Computed values

- monoclinic SnIrSe in P21/c, #14, temperature: 300: r2SCAN+rVV10 c-axis lattice thermal conductivity at 300 K from the Boltzmann transport equation with r2SCAN 15.46 W/m-K
- SrMg2Sb2 in P-3m1, temperature: 300: DFT-r2SCAN c-axis lattice thermal conductivity at 300 K from the Boltzmann transport equation with r2SCAN 7.05 W/m-K
- orthorhombic RuSi2 in Cmce, #64, temperature: 300: DFT-r2SCAN c-axis lattice thermal conductivity at 300 K from the Boltzmann transport equation with r2SCAN 18.79 W/m-K
- orthorhombic ScAsTe in Pnma, #62, temperature: 300: DFT-r2SCAN c-axis lattice thermal conductivity at 300 K from the Boltzmann transport equation with r2SCAN 3.38 W/m-K
- monoclinic BaPt4As6 in C2/c, #15, temperature: 300: DFT-r2SCAN c-axis lattice thermal conductivity at 300 K from the Boltzmann transport equation with r2SCAN 8.35 W/m-K